First-principles data

Ru at the Σ5 [001] symmetric tilt grain boundary with (210) boundary plane in fcc Rh, Rh-site substitution, solute areal density 3.1 nm⁻²
functional: PBEsol + Landauer transport
remark: the same calculation in r2SCAN missed its lab check on pure metals' clean boundaries; may not be converged
specific resistance added to the clean boundary's: 0.067 fΩ m²
specific resistance: 0.385 fΩ m²
mean electron reflection probability: 47.4 %
Landauer conductance per area: 1.232 ×10¹⁵ S/m²

NiAl (CsCl structure) Σ3 (112)[1-10] STGB containing Cl substituted for Al, solute concentration per unit boundary area: 2.49 nm⁻²
functional: LAK + Landauer transport
remark: the same calculation in r2SCAN missed its lab check on pure metals' clean boundaries; may not be converged
specific resistance added to the clean boundary's: 0.3 fΩ m²
specific resistance: 0.607 fΩ m²
mean electron reflection probability: 38.8 %
Landauer conductance per area: 0.6398 ×10¹⁵ S/m²

W at the Σ7 (21-30)[0001] symmetric tilt grain boundary in hcp Ru, substituting for Ru, 3.28 solute atoms per nm²
functional: LAK + Landauer transport
remark: the same calculation in r2SCAN missed its lab check on pure metals' clean boundaries; may not be converged
specific resistance added to the clean boundary's: 0.132 fΩ m²
specific resistance: 0.711 fΩ m²
mean electron reflection probability: 51.0 %
Landauer conductance per area: 0.7178 ×10¹⁵ S/m²

Cl at the Σ7 (111) twist grain boundary in fcc Cu, Cu-site substitution, solute areal density 0.86 nm⁻²
functional: r2SCAN + Landauer transport
remark: this method missed its lab check on pure metals' clean boundaries; the solute changed the boundary's structure; may not be converged
specific resistance added to the clean boundary's: 0.071 fΩ m²
specific resistance: 0.175 fΩ m²
mean electron reflection probability: 16.3 %
Landauer conductance per area: 0.9339 ×10¹⁵ S/m²

Co at the Σ5 (210)[001] symmetric tilt grain boundary in fcc Ir, substituting for Ir, 6.05 solute atoms per nm²
functional: PBEsol + Landauer transport
remark: the same calculation in r2SCAN missed its lab check on pure metals' clean boundaries; the functionals differ widely on the added resistance; what a magnetic solute adds depends strongly on the functional; may not be converged
specific resistance added to the clean boundary's: 0.186 fΩ m²
specific resistance: 0.634 fΩ m²
mean electron reflection probability: 56.7 %
Landauer conductance per area: 0.8944 ×10¹⁵ S/m²

C at an interstitial position in the asymmetric Σ33 interface between (-2 -13 5)- and (-3 -3 2)-faced bcc Mo grains, 33.6° misorientation, site ranked 64 of 76 by stability with a machine-learned interatomic potential (1 = most stable), 0.72 solute atoms/nm²
functional: r2SCAN + Landauer transport
remark: this method missed its lab check on pure metals' clean boundaries
specific resistance added to the clean boundary's: 0.081 fΩ m²
specific resistance: 0.919 fΩ m²
mean electron reflection probability (incident from the (-2 -13 5) grain): 53.1 %
mean electron reflection probability (incident from the (-3 -3 2) grain): 52.4 %
Landauer conductance per area: 0.5739 ×10¹⁵ S/m²

substitutional Al on Co sites at the Σ11 (113)[1-10] STGB in fluorite CoSi₂, solute concentration per unit boundary area: 1.07 nm⁻²
functional: LAK + Landauer transport
remark: the same calculation in r2SCAN missed its lab check on pure metals' clean boundaries; may not be converged
specific resistance added to the clean boundary's: 0.41 fΩ m²
specific resistance: 2.47 fΩ m²
mean electron reflection probability: 66.2 %
Landauer conductance per area: 0.2681 ×10¹⁵ S/m²

Cu impurity in a Σ7 [-111](321) symmetric tilt boundary of FCC Al, Al-site substitution, solute areal density 0.84 nm⁻²
functional: r2SCAN + Landauer transport
remark: this method missed its lab check on pure metals' clean boundaries; may not be converged
specific resistance added to the clean boundary's: 0.009 fΩ m²
specific resistance: 0.384 fΩ m²
mean electron reflection probability: 35.0 %
Landauer conductance per area: 0.9096 ×10¹⁵ S/m²

Cl at the asymmetric 82° grain boundary (-1 3 -2)/(-1 0 1) in C54 TiSi2, lowest arrangement found, 4.97 solute atoms per nm², with a the shortest axis and c the longest
functional: PBEsol + Landauer transport
remark: the same calculation in r2SCAN missed its lab check on pure metals' clean boundaries; the solute changed the boundary's structure; a lower structure may exist
specific resistance added to the clean boundary's: 0.8 fΩ m²
specific resistance: 2.81 fΩ m²
mean electron reflection probability (incident from the (-1 3 -2) grain): 63.7 %
mean electron reflection probability (incident from the (-1 0 1) grain): 64.6 %
Landauer conductance per area: 0.2285 ×10¹⁵ S/m²

C solutes at the symmetric Σ3 (111)[1-10] tilt boundary in bcc W, solute in interstitial positions, 1.44 per nm² of boundary area
functional: PBEsol + SOC + Landauer transport
remark: the same calculation in r2SCAN missed its lab check on pure metals' clean boundaries; may not be converged
specific resistance added to the clean boundary's: -0.080 fΩ m²
specific resistance: 1.37 fΩ m²
mean electron reflection probability: 51.9 %
Landauer conductance per area: 0.3799 ×10¹⁵ S/m²

interstitial B at the (112)[1-10] symmetric tilt grain boundary in C11b MoSi2, 1.22 solute atoms per nm²
functional: LAK + Landauer transport
remark: the same calculation in r2SCAN missed its lab check on pure metals' clean boundaries; may not be converged; sensitive to the cell, as the crystal has few channels
specific resistance added to the clean boundary's: -1.5 fΩ m²
specific resistance: 14.9 fΩ m²
mean electron reflection probability: 63.3 %
Landauer conductance per area: 0.04261 ×10¹⁵ S/m²

Al-substituted (Ru site) asymmetric 52.2° Σ75 (3 -4 0)/(2 -11 10) boundary in RuAl (CsCl type), most stable configuration found, antisite areal density 1.5 nm⁻²
functional: r2SCAN + Landauer transport
remark: this method missed its lab check on pure metals' clean boundaries; includes any change in the boundary's own structure
specific resistance added to the clean boundary's: 0.191 fΩ m²